Simulation summary

wurtzite AlN [P6₃mc], S–Ti complex (S_N–Ti_Al), charge 0, spin 1, about C3v symmetry, nucleus: Al with 4 N at 1.84 to 1.91 Å, 3.19 Å from the atom with the most spin, mean of 6 alike by DD-PBE0 on HSE06 geometries → quadrupole coupling eQVzz/h of ²⁷Al -4.10 MHz, net spin on the atom (in its Voronoi cell) 0.011 electrons
pristine Ru(0001), band of the antisymmetric deformation of CH3 bonded to N (the lower in wavenumber of 2 such; 2 modes per cell) at the reacting site before the step NMe2* → NMe* + CH3* (earlier: NMe2 is adsorbed alone), 1.0 nm² supercell by r²SCAN+rVV10 (remark: such values missed their lab check in r2SCAN+rVV10) → harmonic wavenumber (intensity-weighted mean) 1367 cm-1, harmonic wavenumber with D in place of H 979 cm-1